Computed values

The (100) surface plane of monoclinic chromium rhodium telluride CrRh2Te4 (C2/m, #12) (a half layer of Cr termination above 2 Te) was studied in r2SCAN, where its outer atoms move out from slab middle (Cr) equals -0.22 Å.
Within r2SCAN+U, the (11-1) surface plane of monoclinic hafnium vanadium fluoride HfVF6 (C2/m, #12) (a half layer of F termination above F, HfVF2, F, 2 F and F) is found to have an outer atoms move out from slab middle (F) of -0.02 Å.
The (130) surface plane of orthorhombic NaFeF3 (sodium iron trifluoride) (Cmcm, #63) (NaF termination above 2 F) was studied in r2SCAN+U, where its outer atoms move out from slab middle (F) equals 0.21 Å and its outer atoms move out from slab middle (Na) equals -0.11 Å.
The (010) surface plane of monoclinic barium gallium oxide Ba4GaO (P21/m, #11) (Ba termination above Ba2GaO) was studied in r2SCAN, where its outer atoms move out from slab middle (Ba) equals -0.23 Å.